ordered In0.5Ga0.5P0.75As0.25 (space group R3m, No. 160); r2SCAN meta-GGA; theoretical smallest direct gap: 0.941 eV
Rb2AgRhH6 (space group P-3m1, No. 164); WC; theoretical smallest direct gap: 2.252 eV
ordered Hg0.75Mg0.25Se0.25Te0.75 (space group Pmm2, No. 25); GW (G₀W₀@r2SCAN); theoretical smallest direct gap: 0.466 eV
Al2BP2As (space group I-4m2, No. 119), +2% uniaxial strain along [100]; r2SCAN meta-GGA; theoretical smallest direct gap: 0.955 eV
ordered In0.75Al0.25Sb (space group Pmm2, No. 25); DFT (PBEsol) (remark: doubtful: the gap is so narrow that the bands may be crossed or inverted); theoretical smallest direct gap: 0.051 eV
ordered SrS0.5Te0.5 (space group P4/mmm, No. 123); HSE06 hybrid DFT; theoretical smallest direct gap: 2.747 eV
MgZnPbSnS4 (space group P2/m, No. 10); HSE06 hybrid DFT; theoretical smallest direct gap: 0.769 eV
AlB3N4 (space group P-43m, No. 215), -1.5% uniaxial strain along [110], other dimensions held; DFT-LDA; theoretical smallest direct gap: 3.392 eV
InVO4 (space group Pnc2); HSE06 hybrid DFT; theoretical smallest direct gap: 3.823 eV
LiAl2NbO6 (space group R3, No. 146); HSE12s; theoretical smallest direct gap: 5.466 eV
thortveitite (scandium disilicate) (space group C2/m, No. 12); DD-RSH-CAM; theoretical smallest direct gap: 8.723 eV
Hg4SnPb3S4 (space group P3m1, No. 156); HSE06 hybrid DFT; theoretical smallest direct gap: 0.456 eV
PbSn2ZnS4 (space group Cm), +3% biaxial strain in the (100) plane; HSE06 hybrid DFT; theoretical smallest direct gap: 1.883 eV; energy relative to the unstrained cell: 6.304 meV/atom; mean in-plane stress, positive in tension: 1.261 GPa
cesium hydrosulfide (space group P21/m, No. 11); HSE06 hybrid DFT; theoretical smallest direct gap: 4.239 eV
AsTeS2 (space group P1, No. 1); evGW@r2SCAN; theoretical smallest direct gap: 1.444 eV
ordered Sc0.5Al0.5N (space group P4/mmm, No. 123), at 4.5 GPa; sX-LDA; theoretical smallest direct gap: 1.539 eV
Ag2CuTaTe4 (space group P-42m, No. 111); vdW-DF2; theoretical smallest direct gap: 1.539 eV
YSH (space group P-6m2, No. 187), +1.6% biaxial strain in the (11-20) plane, other dimensions held; HSE06 hybrid DFT; theoretical smallest direct gap: 3.042 eV
ordered Hf0.25Zr0.5Ti0.25O2 (space group Pm, No. 6); DFT (PBEsol); theoretical smallest direct gap: 3.611 eV
InGa2AlAs4 (space group P-42m); DD-RSH-CAM; theoretical smallest direct gap: 1.344 eV
Mg3ZnO4 (space group Pmmm); vdW-DF2; theoretical smallest direct gap: 3.865 eV
InTaSe4 (space group P2/c, No. 13), +1% uniaxial strain along [100]; HSE06 hybrid DFT (remark: doubtful); theoretical smallest direct gap: 0.600 eV
Mg2HgZn3O6 (space group P3m1, No. 156); HSE06 hybrid DFT; theoretical smallest direct gap: 1.198 eV
AuIrSe2 (space group R-3m, No. 166); DFT (PBEsol); theoretical smallest direct gap: 1.055 eV
NbRhSn (space group F-43m), +1.5% uniaxial strain along [111]; WC; theoretical smallest direct gap: 0.796 eV
calcium pyroantimonate (space group C2/m, No. 12); GW (G₀W₀@HSE06); theoretical smallest direct gap: 5.818 eV
InGaAlP3 (space group Pmm2, No. 25); r2SCAN meta-GGA; theoretical smallest direct gap: 1.839 eV
ordered In0.5Ga0.25Al0.25P (space group Pmm2, No. 25); HSE06 hybrid DFT; theoretical smallest direct gap: 2.104 eV
zinc telluride (space group P6422, No. 181), -1.6% uniaxial strain along [1-100]; GW (G₀W₀@r2SCAN); theoretical smallest direct gap: 1.543 eV [experiment: unstrained ZnTe (zincblende, F-43m): band gap = 2.3 eV]
KLaSSe (space group R3m); PBEsol+D3(BJ); theoretical smallest direct gap: 2.442 eV
Mg2SnS3O (space group Cm, No. 8), +3.6% shear strain between [001] and [010]; r2SCAN meta-GGA; theoretical smallest direct gap: 0.763 eV
Al5BN6 (space group P31m, No. 157); DD-RSH-CAM; theoretical smallest direct gap: 6.735 eV